DFT results

| Crystal | Space group | System | Theory | Remark | Result | observed |
|---|---|---|---|---|---|---|
| CrSiTe₃ (chromium silicon tritelluride) | - | neutral Cr antisite on the Si site in a sheet, 30-atom cell | LDA | doubtful | electron affinity 5.07 eV | - |
| ordered Ge₀.₅Si₀.₅O₂ | C222₁ | (110)-oriented surface, 14.9 Å film | PBE0@PBE | - | calculated band gap 6.98 eV | - |
| ordered Cd₀.₅Hg₀.₅S | P3m1 | (11-20)-oriented surface, 8.3 Å film | r2SCAN+rVV10 | doubtful: it includes the strain energy of another functional's geometry | surface energy 0.42 J/m² | - |
| ordered W₀.₄Mo₀.₆ | C2/m | (100)-oriented surface, 6.4 Å film | GGA-PBEsol | - | work function 4.24 eV | - |
| ReLi₂Na₃O₆ | C2 | - | GGA-PBEsol | - | energy of mixing from Na5ReO6 and Li5ReO6 in the C2/m structure 27.42 meV/atom | - |
| ordered AlTe₀.₅Se₀.₂₅S₀.₂₅ | Pm | Sn at the Al position (site 1 of 4), under +0.5% of biaxial strain in the (100) plane (on the ordered crystal's own axes), 6.25% Sn | GGA-PBE | - | lattice constant a 6.220 Å; lattice constant b 3.997 Å; lattice constant c 9.571 Å; mean distance from the doped site to its 4 nearest neighbours 2.744 Å; change in volume per atom 1.525 % | - |
| Zn₃Cd₂MgO₆ | P3m1 | neutral Cd-site vacancy (site 2 of 2), 36-atom cell, from the pure elements | PBE+D3(BJ) | doubtful: it includes the strain energy of another functional's geometry | defect formation energy 4.14 eV | - |
| WTaSe₄ | C2/m | sheet, 2 layers | optB88-vdW | - | work function 5.50 eV | - |
| Ta5NbN6 | Pm | neutral Nb-on-Ta antisite (site 4 of 5), 24-atom cell | r²SCAN | - | mean outward shift of the defect site's first shell of neighbours 0.014 Å; largest shift of a host atom 0.018 Å | - |
| tetragonal hafnium dioxide | - | (100)-oriented surface, 8.9 Å film | GGA-PBEsol | - | calculated band gap 3.26 eV | bulk HfO2 (phase not stated): band gap = 5.5 eV (approximate) |
| Hg4TiGeSe8 | C2 | - | SevenNet-0 (machine-learned potential) | - | shear modulus (Hill average) 9.19 GPa; Young's modulus (Hill average) 23.76 GPa; highest zone-centre vibration of the computed cell 309.8 cm⁻¹; energy of mixing from Hg2GeSe4 and Hg2TiSe4 in the I-4 structure -1.476 meV/atom; Poisson's ratio (Hill average) 0.292; longitudinal speed of sound in a polycrystal 2.216 km/s | - |
| Ta3ZrNb2Sn2 | Pmm2 | - | PET-MAD-S 1.6 (machine-learned potential) | - | energy of formation -0.16 eV per atom | - |